DFT results

1. Ca3SO6 in R-3: r2SCAN bulk modulus B 142 GPa